formula	case	theory	remark	standard deviation of the full EPR spectrum due to In, Ga and H hyperfine splittings [mT]	rms EPR linewidth ΔB_rms (whole pattern, In, Ga and H hyperfine structure, top-contributing nucleus left out) [mT]	spin PR (fraction of the ~170-atom supercell)
a-InGaZnO4 (cooling rate 3 K/ps)	interstitial H (charge 0; as H on metal; nearest metals Zn at 1.7 Å, Zn at 1.8 Å, Ga at 2.9 Å, Zn at 3.4 Å and Zn at 3.5 Å)	DFT (r2SCAN)	not checked against measurements; a learned potential made the glass; this form is never the stable one in HSE06	17.6	12.9	0.045